Simulation summary

We ran DFT-PBEsol on S substituting for Te (site 1 of 2) in Sc5BiTe4 [C2/m] (1 in 12) and found that its energy of substitution is -1.97 eV. We ran SevenNet-0 (machine-learned potential) on nitrogen replacing carbon (NC) (next to 6 Zr) in YZr3C2S2 [P3m1] (1 out of 8) and found that its energy of substitution is -1.07 eV. We ran r2SCAN+SOC on cadmium replacing silver (CdAg) in Zr5AgSn3 [P6_3/mcm] (1 out of 4) (remark: doubtful: it includes the strain energy of another functional's geometry) and found that its energy of substitution is -0.06 eV. We ran SevenNet-0 (machine-learned potential) on germanium replacing aluminum (GeAl) in NbCo3Ni3Al [Amm2] (1 out of 4) and found that its energy of substitution is 0.69 eV. When selenium replacing magnesium (SeMg) in MgC2 [P4_2/mnm] (1 out of 16) is calculated with SCAN+rVV10 (remark: doubtful: it includes the strain energy of another functional's geometry), the energy of substitution is 5.07 eV. When Au substituting for Ni in Ni4AgIn [F-43m] (1 in 16) is calculated with PET-OMat-S (machine-learned potential) (remark: not the ground state), the energy of substitution is 0.17 eV. When zinc replacing bismuth (Zn_Bi) in tetragonal scheelite BiVO4 (1 out of 4) is calculated with WC (remark: doubtful: it includes the strain energy of another functional's geometry), the energy of substitution is 2.42 eV. We ran PET-OMat-S+D3(BJ) (machine-learned potential) on Cd substituting for In in InPO4 [I41/amd] (1 in 6) and found that its energy of substitution is 2.59 eV. We ran r2SCAN+D3(BJ)+SOC on fluorine replacing carbon (FC) (next to 2 Hf and 4 Ta) in HfTa4C5 [I4/m] (1 out of 15) and found that its energy of substitution is -1.40 eV. When tellurium replacing selenium (TeSe) (4-fold site) in Co4GaSe8 [I-4m2] (1 out of 16) is calculated with r2SCAN+rVV10, the energy of substitution is 0.63 eV. We ran DFT-PBEsol on tin replacing silicon (SnSi) in MgScAu2Si2 [Amm2] (1 out of 8) and found that its energy of substitution is 0.62 eV. We ran N12 on S substituting for Cl in Rb2KRhCl6 [P-3m1] (1 in 18) (remark: doubtful: it includes the strain energy of another functional's geometry) and found that its energy of substitution is 2.31 eV. We ran r2SCAN+rVV10 on bismuth replacing germanium (BiGe) (site 2 of 3) in IrGe4 [P3_121] (1 out of 24) and found that its energy of substitution is 0.69 eV. When arsenic replacing germanium (AsGe) (next to 4 Ni, 4 Pd and 1 Ti) in TiPdNi2Ge2 [P4mm] (1 out of 8) is calculated with DFT-r2SCAN, the energy of substitution is -0.44 eV. When sodium replacing magnesium (NaMg) (site 1 of 3) in Mg3ZnO4 [Cm] (1 out of 12) is calculated with DFT-r2SCAN, the energy of substitution is 4.84 eV. We ran rVV10 on magnesium replacing indium (MgIn) in InAt3 [C2/m] (1 out of 8) and found that its energy of substitution is -0.81 eV. When zinc replacing aluminum (ZnAl) (site 3 of 3) in SrAl12 [C2/m] (1 out of 24) is calculated with DFT-HSE06, the energy of substitution is -0.02 eV. When copper replacing palladium (CuPd) in PdAu3Ag5Sn3 [P3m1] (1 out of 4) is calculated with DFT-r2SCAN, the energy of substitution is 0.88 eV. When carbon replacing selenium (CSe) (3-fold site) in laitakarite (Bi4Se3) [R-3m] (1 out of 12) is calculated with vdW-DF2, the energy of substitution is 4.42 eV. When mercury replacing thallium (HgTl) (site 1 of 2) in RbTl2InBr4 [P2/m] (1 out of 8) is calculated with r2SCAN+SOC (remark: doubtful: it includes the strain energy of another functional's geometry), the energy of substitution is 1.44 eV. When chromium replacing vanadium (Cr_V) (site 2 of 2) in V4InC2As [P-6m2] (1 out of 16) is calculated with DFT (LDA) (remark: doubtful: it includes the strain energy of another functional's geometry), the energy of substitution is 0.89 eV. When phosphorus replacing selenium (PSe) in NiCo2Se4 [I4_1/amd] (1 out of 16) is calculated with DFT-r2SCAN, the energy of substitution is 0.49 eV. We ran mBEEF on Re substituting for Co in Co3Si [P63/mmc] (1 in 18) (remark: doubtful: it includes the strain energy of another functional's geometry) and found that its energy of substitution is 0.70 eV. When Pt substituting for Rh in MgScRhZn [F-43m] (1 in 8) is calculated with DFT-PBEsol, the energy of substitution is -0.93 eV.